Calculated properties

Task: estimate the r2SCAN result for C4Ge2Pb3Sn3 (Pmm2, no. 25) (uniaxial [100] strain of -3%, laterally clamped).
Answer: DOS near E_F (about ±0.4 eV) 0.141 states/eV per atom and σ (uniaxial, tension positive) -4.857 GPa

Q: What does BLYP give for NiSe2 (Pbca, no. 61) (lattice fixed to that of PdSe2)?
A: The DOS near E_F (about ±0.4 eV) is 0.765 states/eV per atom.